Simulation summary

## unsupported 4-cation-layer (100) slab cleaved from ferroelectric o-ZrO2 (Pca21), polar axis along c, 2 H2O adsorbed on each surface per 26 Å² cell
HSE06 on r2SCAN+rVV10 geometries results
remark: the same calculation in r2SCAN+rVV10 missed its lab check
surface energy σ (mean of both faces, relative to the crystal and free H2O at 0 K): -0.01 J/m2
adsorption energy per H2O relative to the bare film (negative if favorable): -1.418 eV

## unsupported 6-cation-layer (010) slab cleaved from ferroelectric o-Hf0.5Zr0.5O2 (Pca21), unpassivated surfaces, -3% equibiaxial strain, polar direction c, Hf and Zr ordered in alternate layers
HSE06 on r2SCAN+rVV10 geometries results
remark: not checked against measurements
surface energy σ (mean of both faces, relative to the equally strained crystal): 1.82 J/m2
ΔE vs. unstrained bulk m-phase (P21/c): 621.4 meV per cation
bulk energy difference ΔE (equally strained parent crystal minus unstrained monoclinic P21/c): 149.2 meV per cation
unsigned vacuum potential jump ΔV_vac between opposite faces: 0.00 eV

## freestanding (110)-oriented monoclinic HfO2 (P21/c) thin film with a thickness of 8 cation layers, surface loading of 1 HCl for every 38 Å² of each face
LDA on r2SCAN+rVV10 geometries results
remark: not checked against measurements
surface energy σ (mean of both faces, relative to the crystal and free HCl at 0 K): 0.67 J/m2
total energy referenced to the bulk monoclinic (P21/c) crystal and isolated HCl molecules at T = 0 K: 197.1 meV per cation
adsorption energy per HCl relative to the bare film (negative if favorable): -2.487 eV

## freestanding rutile-type TiO2 (P42/mnm) nanosheet with (100) faces and a thickness of 6 cation layers, bare slab, in-plane cell relaxed, areas from the unrelaxed cell
PBEsol on r2SCAN+rVV10 geometries results
remark: not checked against measurements
surface energy σ (mean of both faces): 0.78 J/m2
unsigned vacuum potential jump ΔV_vac between opposite faces: 0.01 eV

## Co (P63/mmc), (1 1 -2 10) surface, unreconstructed, vicinal to (0001)
PBEsol results
remark: not checked against measurements
surface energy σ: 2.94 J/m2